Computed values

AgCuIn2Te4 (space group I-42m, no. 121), -2% (001) biaxial strain
functional: N12
remark: without LO-TO splitting
highest phonon wavenumber at q = 0 (without LO–TO splitting): 178 cm⁻¹

Sr2LiO2Br (space group R-3m, no. 166)
functional: r2SCAN+D4
remark: without LO-TO splitting
highest phonon wavenumber at q = 0 (without LO–TO splitting): 817 cm⁻¹